HSE predicts that a Si dangling bond (backed by three Si, a centre of the Pb family) near the interface of SiO$_{2}$ on (001)-oriented Si (structure model 2) (1.2 Å into the Si from interface 2, total charge 0, reaction: Si-H + H′2 → Si-H′ + HH′) (remark: one path at one site in one model; the reactants have a lower arrangement; this method missed its lab check) has an energy of the initial state relative to the neutral passivated site alone and H2 in the gas of 0.47 eV.
RPBE gives a Ge2Si≡Si• center near the interface of HfO$_{2}$/SiO$_{2}$ with Si$_{0.75}$Ge$_{0.25}$(001) coherently strained to Si (0.6 Å into the Si0.75Ge0.25 from interface 4, the lower (001) face of Si0.75Ge0.25 against SiO2, total charge 0, reaction: Si-H + H′2 → Si-H′ + HH′) (remark: one path at one site in one model; the same calculation in HSE06 missed its lab check) an energy of the initial state relative to the neutral passivated site alone and H2 in the gas of 0.66 eV, an energy of the transition state relative to the neutral passivated site alone and H2 in the gas of 3.10 eV and an energy of the final state relative to the neutral passivated site alone and H2 in the gas of 0.66 eV.